Calculated properties

| compound | space group | system | functional | remark | result |
|---|---|---|---|---|---|
| InGaZnO<sub>4</sub> in the amorphous phase | - | O atom (neighbours Ga at 1.81 Å (which has 4 O), In at 2.06 Å (6 O), In at 2.10 Å (5 O)), pristine structure from quench run 8 | HSE06 ΔSCF on r2SCAN geometries | not checked against measurements; a learned potential made the glass | O 1s XPS binding energy shift vs. the mean over O atoms in the defect-free film -0.26 eV |
| bare Ru(0001) | - | C atom (in CO; bonded to O, and to Ru of the surface; one of 2 alike) of the adsorbed product of the step Co(C5H5)(CO)* → Co(C5H5)* + CO* (earlier: CoCp(CO)2 dissociates at its bond to CO), coverage 0.99 per nm² | r2SCAN on r2SCAN+rVV10 geometries | not fully relaxed in its magnetic state; may be in another magnetic state; the product may have lower forms | ground-state Bader charge of C 0.88 e; final-state Bader charge of C, including the core-hole charge 0.21 e; gain in QTAIM electron population of the adsorbate due to the core hole (exaggerates the charge transfer) 1.11 |
| alpha-alumina | - | C in an interstitial position (C<sub>i</sub>), total magnetic moment 0 μB for q = +4 and 1 μB for q = +3, metastable configuration at q = +4 | DD-r2SCAN | the same atoms are lower as another defect; an unsure charge correction; such values missed their lab check | 0 K emission peak width (FWHM) for capture of a CBM electron by the +4 charge state 0.91 eV |
| slab model of the orthorhombic Pca21 HfO<sub>2</sub> (110) surface (free-standing, 5 cation layers) | - | polar axis along c, clean surfaces | r2SCAN on r2SCAN+rVV10 geometries | not checked against measurements | surface formation energy (mean of both faces) 1.93 J m⁻²; energy with respect to the bulk monoclinic (P21/c) phase 938.6 meV per cation; ΔE<sub>bulk</sub> of the parent phase relative to the m-phase (P21/c) 61.7 meV per cation; absolute electrostatic potential energy difference between the vacuum regions on either side of the slab 0.11 eV |
| hydroxylated α-cristobalite SiO<sub>2</sub>(101) (4.9 OH/nm², single silanols) | - | etch step (*O)3Si(SH) + HCl(g) → (*O)2SiCl(SH) + *OH (HCl breaking the Si-O back bond), 1.63 nm² supercell | r2SCAN+rVV10 | - | zero-point energy correction to the barrier relative to the adsorbed reactant 0.07 eV; vibrational zero-point correction to the saddle-point energy relative to the infinitely separated reactants 0.13 eV; ΔZPE for reactant adsorption 0.06 eV; ΔZPE of reaction, from isolated reactants to product 0.12 eV |
| RhSi | P213 | - | PBEsol + non-self-consistent spin-orbit coupling on rescaled r2SCAN geometries | not checked against measurements | area-normalised bulk conductance in the ballistic limit ([100] direction, 300 K) 0.0955 ×10¹⁵ S/m² |
| adsorbed Al(CH<sub>3</sub>CH(CH<sub>3</sub>)O)I2 on the Al-terminated (110) facet of Al<sub>3</sub>Ti | - | - | detailed balance with unit sticking on r2SCAN+rVV10//rev-vdW-DF2 | the same calculation in rev-vdW-DF2 missed its lab check on binding energies | log10 of the rate constant for desorption in s⁻¹ at 200 °C -13.0; log10 of the rate constant for desorption in s⁻¹ at 300 °C -7.5; log10 of the rate constant for desorption in s⁻¹ at 400 °C -3.7 |
| gaseous MoOF4⁺ | - | doublet, cation of: tetrafluorooxomolybdenum | ωB97X-D3(BJ) | - | widest F–Mo–O angle 177 degrees |
| rutile tin dioxide | - | vacancy–vacancy complex (V<sub>O</sub>–V<sub>Sn</sub>), charge -1, spin 1/2, about C1 symmetry, nucleus: Sn with 6 O at 1.97 to 2.10 Å, 3.82 Å from the atom with the most spin | HSE06 | the isotropic part lacks core polarization | smallest-magnitude principal value of the ¹¹⁹Sn hyperfine tensor 9.53 MHz; principal ¹¹⁹Sn hyperfine coupling constant of intermediate magnitude 10.8 MHz; A(¹¹⁹Sn) principal value (largest in magnitude) 11.2 MHz |
| t-Hf<sub>0.5</sub>Zr<sub>0.5</sub>O<sub>2</sub>:Ca (P42/nmc) with 6.25% Ca on the cation sublattice and 3.12% charge-compensating V_O on the O sublattice | - | ε<sub>xx</sub> = ε<sub>yy</sub> = -2% referred to the polar phase's (111) plane, this phase's own lowest-energy orientation, one SQS realization, Hf<sub>15</sub>Zr<sub>15</sub>Ca<sub>2</sub>O<sub>62</sub> | r2SCAN | not checked against measurements; the tetragonal cell is distorted, and is tetragonal only on average | mean high-frequency relative permittivity 4.75 |
| SiO on the Si-terminated (10-12) surface of NbSi<sub>2</sub> | - | - | detailed balance with unit sticking on RPBE//rev-vdW-DF2 | the same calculation in rev-vdW-DF2 missed its lab check on binding energies | log10 of the rate constant for desorption in s⁻¹ at 200 °C -5.3; log10 of the rate constant for desorption in s⁻¹ at 300 °C -1.5; log10 of the rate constant for desorption in s⁻¹ at 400 °C 1.1 |
| 3C-SiC | F-43m | In on C's site | HSE06 | a charge may not be stable; not checked against measurements | (3+/4+) transition level above the valence band 0.12 eV; (3+/4+) transition level below the conduction band 2.11 eV |